Simulation summary

rev-vdW-DF2 run on CNH* on Al-terminated Al₃Ta(110) finished: shortest adsorbate-to-substrate C–Ta bond distance = 2.10 angstrom, shortest adsorbate-to-substrate C–Al bond distance = 2.10 angstrom, shortest adsorbate-to-substrate N–Al bond distance = 1.92 angstrom, carbon–nitrogen bond length in the adsorbate = 1.35 angstrom, nitrogen–hydrogen bond length in the adsorbate = 1.02 angstrom
r2SCAN+rVV10 run on acetylacetone (enol) adsorbed on bare θ-TaN(0001), ending in Ta, molecular adsorbate, areal density 1.12 nm⁻² (remark: the surface is metastable, as it has a lower form) finished: shortest C(adsorbate)-Ta(surface) bond length = 2.16 angstrom, shortest O(adsorbate)-Ta(surface) bond length = 2.10 angstrom, largest adsorption-induced change in C-O bond length = 0.221 angstrom, largest change in C-C bond length on adsorption = 0.117 angstrom, largest adsorption-induced change in O-H bond length = -0.060 angstrom
RPBE run on CO on the bare tantalum (110) surface, molecular adsorbate, areal density 0.81 nm⁻² finished: shortest C(adsorbate)-Ta(surface) bond length = 2.03 angstrom
rev-vdW-DF2 run on ring-C6 adsorbed on Si-terminated TaSi2(10-12), ring-C6: a ring of bare carbon atoms (remark: the surface itself rearranges) finished: shortest adsorbate-to-substrate C–Ta bond distance = 2.25 angstrom, shortest adsorbate-to-substrate C–Si bond distance = 1.87 angstrom, longest carbon-carbon bond length in the adsorbate = 1.48 angstrom